An O atom (bonded to 1 In, 1 Ga and 1 Zn at 1.87 to 2.03 Å) in a-InGaZnO (In:Ga:Zn = 1:3:2) (defect-free quenched configuration #6) was studied in HSE06 on r2SCAN geometries (remark: such values missed their lab check; a learned potential made the glass), where its oxygen-17 quadrupolar coupling C_Q equals 5.83 MHz.

An O atom (bonded to 2 In and 1 Ga; 3.42 Å from the defect) at interstitial H (charge -1; as a hydroxyl; nearest metals In at 2.6 Å, In at 2.6 Å, In at 2.8 Å, In at 2.9 Å and In at 3.3 Å) in amorphous In-Ga oxide (In:Ga = 2:1) was studied in r2SCAN (remark: such values missed their lab check; a learned potential made the glass; metals trap two of the electrons, and in HSE06 such forms are almost never as stable as charge +1), where its oxygen-17 quadrupolar coupling C_Q equals 5.86 MHz and its quadrupolar asymmetry equals 0.26.

Within LAK on r2SCAN geometries, an O atom (bonded to 1 In and 3 Zn; 2.78 Å from the defect) at interstitial H (charge -1; as H on metal; nearest metals Zn at 1.7 Å, In at 1.9 Å, Zn at 2.8 Å, Zn at 3.0 Å and Zn at 3.4 Å) in indium zinc oxide (amorphous, 2 In per 1 Zn) (remark: such values missed their lab check; a learned potential made the glass; usually not the lowest form at this charge; includes a lasting rearrangement of the glass; the sign means little, as η is near 1) is found to have an oxygen-17 quadrupolar coupling C_Q of 1.73 MHz.

Within r2SCAN, an O atom (bonded to 2 Ga and 2 Zn; 2.91 Å from the defect) (the lower in coupling of 2 such) at an O vacancy holding one H (charge +1; as H on metal; the missing O was bonded to 3 Ga; nearest metals Ga at 1.6 Å, Ga at 2.7 Å, Ga at 3.2 Å, Ga at 3.4 Å and Zn at 3.4 Å) in gallium zinc oxide (amorphous, 2 Ga per 1 Zn) (remark: such values missed their lab check; a learned potential made the glass) is found to have an oxygen-17 quadrupolar coupling C_Q of -3.96 MHz and a quadrupolar asymmetry of 0.86.

Within r2SCAN, an O atom (bonded to 1 Ga and 3 Zn; 3.85 Å from the defect) at interstitial H (charge +1; as a hydroxyl; nearest metals Ga at 2.2 Å, Ga at 2.4 Å, Zn at 2.5 Å, In at 3.0 Å and In at 3.0 Å) in a-InGaZnO (In:Ga:Zn = 3:2:1) (remark: such values missed their lab check; a learned potential made the glass) is found to have an oxygen-17 quadrupolar coupling C_Q of -2.22 MHz and a quadrupolar asymmetry of 0.65.

Within HSE06 on r2SCAN geometries, an O atom (bonded to 3 In and 1 Ga at 1.86 to 2.35 Å) in amorphous In-Ga oxide (In:Ga = 1:1) (defect-free, quenched sample 8) (remark: such values missed their lab check; a learned potential made the glass; the sign means little, as η is near 1) is found to have an oxygen-17 quadrupolar coupling C_Q of 2.17 MHz.

Within LAK on r2SCAN geometries, an O atom (bonded to 1 In, 1 Ga and 1 Zn; 3.68 Å from the defect) at interstitial H (charge -1; as a hydroxyl; nearest metals Zn at 2.5 Å, Ga at 2.5 Å, Ga at 2.6 Å, Zn at 2.9 Å and Ga at 3.1 Å) in a-InGaZnO (In:Ga:Zn = 1:2:1) (remark: such values missed their lab check; a learned potential made the glass; it may ionize in a larger cell; metals trap two of the electrons, and in HSE06 such forms are almost never as stable as charge +1; includes a lasting rearrangement of the glass) is found to have an oxygen-17 quadrupolar coupling C_Q of 4.70 MHz.

Within r2SCAN, an O atom (of a hydroxyl; neighbours Zn at 2.17 Å (which has 5 O), In at 2.19 Å (5 O), In at 2.34 Å (6 O); H at 0.969 Å; 0.97 Å from the defect) at interstitial H (charge +1; as a hydroxyl; nearest metals Zn at 2.5 Å, In at 2.6 Å, In at 2.6 Å, In at 3.0 Å and Zn at 3.2 Å) in indium zinc oxide (amorphous, 5 In per 1 Zn) (remark: such values missed their lab check; a learned potential made the glass) is found to have an oxygen-17 quadrupolar coupling C_Q of -6.23 MHz and a quadrupolar asymmetry of 0.29.

Within r2SCAN, an O atom (bonded to 3 Ga; 2.70 Å from the defect) at an O vacancy (charge 0; the missing O was bonded to 3 Ga; nearest metals Ga at 1.4 Å, Ga at 1.6 Å, Ga at 2.6 Å, Ga at 3.3 Å and Ga at 3.3 Å) in gallium zinc oxide (amorphous, 5 Ga per 1 Zn) (remark: such values missed their lab check; a learned potential made the glass; includes a lasting rearrangement of the glass) is found to have an oxygen-17 quadrupolar coupling C_Q of 3.84 MHz and a quadrupolar asymmetry of 0.63.

An O atom (bonded to 4 Zn at 1.93 to 2.04 Å) in indium zinc oxide (amorphous, 1 In per 3 Zn) (defect-free quenched configuration #5) was studied in HSE06 on r2SCAN geometries (remark: such values missed their lab check; a learned potential made the glass), where its oxygen-17 quadrupolar coupling C_Q equals -1.91 MHz.

Within HSE06 on r2SCAN geometries, an O atom (bonded to 1 In and 2 Ga at 1.82 to 2.19 Å) in amorphous In-Ga oxide (In:Ga = 1:2) (defect-free, quenched sample 7) (remark: such values missed their lab check; a learned potential made the glass) is found to have an oxygen-17 quadrupolar coupling C_Q of 5.26 MHz.

Within r2SCAN, an O atom (bonded to 4 In at 2.13 to 2.39 Å) in a-InGaZnO (In:Ga:Zn = 10:1:1) (defect-free quenched configuration #6) (remark: such values missed their lab check; a learned potential made the glass) is found to have an oxygen-17 quadrupolar coupling C_Q of 2.03 MHz and a quadrupolar asymmetry of 0.57.

Within LAK on r2SCAN geometries, an O atom (bonded to 3 In and 1 Zn; 2.43 Å from the defect) at an O vacancy holding one H (charge -1; as H on metal; the missing O was bonded to 1 In, 1 Ga and 1 Zn; nearest metals Ga at 1.5 Å, In at 1.8 Å, Zn at 2.1 Å, In at 3.6 Å and In at 3.6 Å) in a-InGaZnO (In:Ga:Zn = 2:1:1) (remark: such values missed their lab check; a learned potential made the glass; it may ionize in a larger cell; metals trap two of the electrons, and in HSE06 such forms are almost never as stable as charge +1; the sign means little, as η is near 1) is found to have an oxygen-17 quadrupolar coupling C_Q of -3.11 MHz.

Within r2SCAN, an O atom (bonded to 1 In, 1 Ga and 3 Zn at 1.88 to 2.38 Å) in a-InGaZnO (In:Ga:Zn = 2:1:3) (defect-free quenched configuration #7) (remark: such values missed their lab check; a learned potential made the glass) is found to have an oxygen-17 quadrupolar coupling C_Q of -1.07 MHz and a quadrupolar asymmetry of 0.20.

An O atom (bonded to 3 Ga; 3.19 Å from the defect) at interstitial H (charge +1; as a hydroxyl; nearest metals Ga at 2.4 Å, Ga at 2.4 Å, Ga at 2.5 Å, Ga at 2.5 Å and Ga at 2.6 Å) in amorphous Ga2O3 (a-Ga2O3) was studied in HSE06 on r2SCAN geometries (remark: such values missed their lab check; a learned potential made the glass), where its oxygen-17 quadrupolar coupling C_Q equals 5.10 MHz.

An O atom (bonded to 2 Ga and 2 Zn; 3.57 Å from the defect) at an O vacancy with one H 2.5 Å away (charge -1; as H on metal; the missing O was bonded to 1 Ga and 2 Zn; the metals nearest to the vacant site are Ga at 1.6 Å, Zn at 1.7 Å, Zn at 2.2 Å, Ga at 2.9 Å and Ga at 3.3 Å) in gallium zinc oxide (amorphous, 1 Ga per 1 Zn) was studied in LAK on r2SCAN geometries (remark: such values missed their lab check; a learned potential made the glass; metals trap two of the electrons), where its oxygen-17 quadrupolar coupling C_Q equals -3.05 MHz.